At the time-dependent LDA level, Li3VS4 (I-42m, No. 121) shows a main EELS peak energy (TDDFT) of 18.4 eV.
According to time-dependent LDA, RbCl4 (I4_1/amd, No. 141) has a main EELS peak energy (TDDFT) of 23.4 eV.
At the time-dependent r2SCAN level, RuBe (Cmcm, No. 63) shows a main EELS peak energy (TDDFT) of 25.9 eV.
According to time-dependent r2SCAN, titanium silicon carbide MAX phase has a main EELS peak energy (TDDFT) of 21.0 eV.
At the time-dependent LDA level, Ir2H (P-31m, No. 162) shows a main EELS peak energy (TDDFT) of 32.2 eV.
According to time-dependent LDA, Ba2PaS6 (I-4m2, No. 119) has a main EELS peak energy (TDDFT) of 23.2 eV.
At the time-dependent LDA level, AlHS2 (Cc, No. 9) shows a main EELS peak energy (TDDFT) of 18.4 eV.
At the time-dependent r2SCAN level, Cr3Si-type Mo3Pt shows a main EELS peak energy (TDDFT) of 26.1 eV.
At the time-dependent LDA level, MgS2 (Pa-3, No. 205) shows a main EELS peak energy (TDDFT) of 19.2 eV.
According to time-dependent r2SCAN, MgTeO4 (I4_1md, No. 109) has a main EELS peak energy (TDDFT) of 24.6 eV.
According to time-dependent LDA, TaOs4 (I4/m, No. 87) has a main EELS peak energy (TDDFT) of 28.6 eV.
According to time-dependent LDA, NaCl-type zirconium monosulfide has a main EELS peak energy (TDDFT) of 21.3 eV.
At the time-dependent LDA level, Ra2MgCl6 (Fm-3m, No. 225) shows a main EELS peak energy (TDDFT) of 23.0 eV.
At the time-dependent r2SCAN level, Os2Pt (P-3m1) shows a main EELS peak energy (TDDFT) of 32.8 eV.
According to time-dependent r2SCAN, LiRaBr3 (Pm-3m, No. 221) has a main EELS peak energy (TDDFT) of 22.3 eV.
According to time-dependent LDA, NbTc2Si (Fm-3m) has a main EELS peak energy (TDDFT) of 24.0 eV.
At the time-dependent r2SCAN level, WAlC2 (P-6m2, No. 187) shows a main EELS peak energy (TDDFT) of 24.6 eV.
At the time-dependent LDA level, Ta2MoTc (Fm-3m, No. 225) shows a main EELS peak energy (TDDFT) of 23.9 eV.
According to time-dependent r2SCAN, Nb3Cr3C (Fd-3m, No. 227) has a main EELS peak energy (TDDFT) of 23.3 eV.
According to time-dependent LDA, Li2SrSiS4 (I-42m) has a main EELS peak energy (TDDFT) of 17.2 eV.
At the time-dependent LDA level, RbEuCl3 (Pm-3m, No. 221) shows a main EELS peak energy (TDDFT) of 21.2 eV.
According to time-dependent LDA, BaBe2Cl6 (C2, No. 5) has a main EELS peak energy (TDDFT) of 23.4 eV.
At the time-dependent LDA level, Cr3GaN (P-4m2, No. 115) shows a main EELS peak energy (TDDFT) of 20.4 eV.
According to time-dependent LDA, BaCl3 (P2_1/m, No. 11) has a main EELS peak energy (TDDFT) of 23.2 eV.